1. interstitial O near the interface of SiO2 on the polar faces of 4H-SiC, 5.0 Å into the amorphous SiO2 from interface 2, the C face, (000-1), of 4H-SiC against SiO2, bonded to 2 Si at charge 0, bonded to 2 Si at charge -2: HSE (remark: one site in one model; includes a wider rearrangement of the stack; the defect moves or rebonds away from this site; not converged with the cell's size; its depth differs with its charge; this method missed its lab check) E_t − E_v (-1/-2), 4H-SiC 2.23 eV, thermodynamic charge-transition level ε(-1/-2) below the conduction-band minimum of 4H-SiC 0.91 eV, E_t − E_v (-1/-2), a-SiO2 4.39 eV, (-1/-2) charge transition level below the CBM of amorphous SiO2 3.08 eV
2. H interstitial near the Al2O3/4H-SiC(0001) interface, 2.5 Å into the 4H-SiC from interface 2, the C face, (000-1), of 4H-SiC against Al2O3, bonded to 1 C + 1 Si at charge +1, bonded to 1 C at charge -1: TASK (remark: one site in one model; the same calculation in HSE06 missed its lab check) E_t − E_v (+1/-1), 4H-SiC 1.70 eV